Simulation summary

r2SCAN+D3(BJ) gives the neutral V(As) defect in K2GeAs2 (Ibam) (30-atom cell, from the pure elements) (remark: doubtful: it includes the strain energy of another functional's geometry) an E_form of 1.8 eV. DFT (r2SCAN) gives the neutral Sb(P) defect in ordered InP0.75Sb0.25 (P-43m) (32-atom cell, from the pure elements) an E_form of 0.3 eV. DFT (r2SCAN) gives the neutral Al(Sb) defect (next to 1 Al and 3 In) in ordered In0.5Al0.5Sb (P3m1) (36-atom cell, from the pure elements) (remark: doubtful) an E_form of 1.9 eV. DFT (r2SCAN) gives the neutral V(Al) defect in AlInO3 (P63/mmc) (30-atom cell, from the pure elements) (remark: doubtful: it includes the strain energy of another functional's geometry) an E_form of 12.5 eV. SevenNet-l3i5 (machine-learned potential) predicts that the neutral In(Sc) defect (site 1 of 2) in In3Sc4N7 (C2/m) (28-atom cell, from the pure elements) has an E_form of 4.5 eV. DFT-PBEsol predicts that the neutral C(i) defect in SnSi5C6 (P3m1) (36-atom cell, from the pure elements) (remark: doubtful: it includes the strain energy of another functional's geometry) has an E_form of 5.1 eV. DFT (LDA) predicts that the neutral V(Zr) defect (site 2 of 2) in TiZr2HfSi8 (Cm) (36-atom cell, from the pure elements) (remark: doubtful: it includes the strain energy of another functional's geometry) has an E_form of 3.8 eV. DFT (r2SCAN) predicts that a neutral In interstitial in In3Al5P8 (Cm) (32-atom cell, from the pure elements) (remark: doubtful: it includes the strain energy of another functional's geometry) has an E_form of 5.2 eV. PBE+D3(BJ) gives a neutral O vacancy in MgO (Fm-3m) (32-atom cell, O-rich) (remark: doubtful: it includes the strain energy of another functional's geometry) an E_form of 6.9 eV. DFT (LDA) predicts that the neutral V(O) defect (site 4 of 4) in WHfO4 (P21) (24-atom cell, from the pure elements) (remark: doubtful: it includes the strain energy of another functional's geometry) has an E_form of 6.3 eV. DFT (r2SCAN) gives the neutral V(Na) defect (site 2 of 2) in Al4LiNa3O8 (C2) (32-atom cell, from the pure elements) an E_form of 4.7 eV. MACE-MPA-0+D3(BJ) (machine-learned potential) gives the neutral V(O) defect (next to 3 Sn) in ordered Sn0.5Ge0.5O2 (Pmn21) (24-atom cell, from the pure elements) an E_form of 4.4 eV. DFT (r2SCAN) predicts that the neutral Se(i) defect in Ir3Te4Se4 (P-1) (33-atom cell, from the pure elements) (remark: doubtful: it includes the strain energy of another functional's geometry) has an E_form of 3.6 eV. DFT (LDA) gives a neutral Mo-on-W antisite in WMoSe4 (P-6m2) (under +0.75% of biaxial strain in the (0001) plane, 24-atom cell, from the pure elements) (remark: doubtful: it includes the strain energy of another functional's geometry) an E_form of -0.4 eV. MACE-MPA-0 (machine-learned potential) predicts that the neutral V(Te) defect in HfSTe (P-6m2) (24-atom cell, from the pure elements) (remark: doubtful: it includes the strain energy of another functional's geometry) has an E_form of 2.1 eV. DFT-PBEsol gives the neutral V(Y) defect in Cu3YTe3 (R-3) (28-atom cell, from the pure elements) an E_form of 3.5 eV. PET-OMat-S (machine-learned potential) predicts that the neutral Ni(Si) defect (site 2 of 2) in Ni16V6Si7 G-phase (29-atom cell, from the pure elements) has an E_form of 2.9 eV. DFT (r2SCAN) predicts that the neutral H(i) defect in Zn2SrSb2 (P-3m1) (30-atom cell, from the pure elements) (remark: doubtful: it includes the strain energy of another functional's geometry) has an E_form of 1.4 eV. DFT-PBEsol gives the neutral S(Si) defect in tetragonal SiS2 (I-42d) (24-atom cell, Si-rich) (remark: doubtful) an E_form of 4.7 eV. PBE+rVV10L predicts that the neutral B(i) defect in ordered W0.5Mo0.5N (P3m1) (36-atom cell, from the pure elements) (remark: doubtful: it includes the strain energy of another functional's geometry) has an E_form of 0.0 eV. SevenNet-l3i5 (machine-learned potential) gives the neutral V(Pd) defect (site 2 of 3) in Pd4Y3 (R-3) (28-atom cell, Pd-rich) an E_form of 1.5 eV. DFT-PBEsol predicts that a neutral Co-on-Ni antisite in Co2NiSi6 (P-3m1) (36-atom cell, from the pure elements) has an E_form of -0.3 eV. MACE-MPA-0 (machine-learned potential) predicts that the neutral V(As) defect in InAs (32-atom cell, In-rich) has an E_form of 1.3 eV. r2SCAN+rVV10 gives the neutral V(Te) defect in SnPbSTe (R3m) (28-atom cell, from the pure elements) an E_form of 2.1 eV. MACE-MPA-0 (machine-learned potential) predicts that the neutral In(Y) defect in AlIn2YO6 (R3) (40-atom cell, from the pure elements) has an E_form of 4.8 eV. SevenNet-l3i5+D3(BJ) (machine-learned potential) predicts that the neutral Li(i) defect in rutile TiO2 (P42/mnm) (24-atom cell, O-rich) has an E_form of -1.4 eV. SevenNet-0+D3(BJ) (machine-learned potential) predicts that the neutral V(O) defect (site 1 of 2) in ZrHfGe2O8 (I-4) (24-atom cell, from the pure elements) has an E_form of 4.2 eV. DFT (r2SCAN) predicts that the neutral Zr(i) defect in ZrO2 (P42/nmc) (48-atom cell, O-rich) (remark: doubtful: it includes the strain energy of another functional's geometry) has an E_form of 14.9 eV. DFT-PBE gives the neutral V(Ge) defect in ordered Pt2Si0.5Ge0.5 (Cmmm) (24-atom cell, from the pure elements) an E_form of 2.1 eV. DFT-PBEsol gives a neutral La vacancy in La3Pt3Bi4 (I-43d) (40-atom cell, from the pure elements) an E_form of 4.6 eV. DFT-PBE gives the neutral La(Y) defect (next to 12 Al, 2 La and 2 Y) in Al8Y3La (P-4m2) (24-atom cell, from the pure elements) an E_form of 0.1 eV. DFT (r2SCAN) predicts that a neutral Te vacancy (site 1 of 4) in SnGe4SeTe4 (Cm) (30-atom cell, from the pure elements) (remark: doubtful: it includes the strain energy of another functional's geometry) has an E_form of 2.7 eV.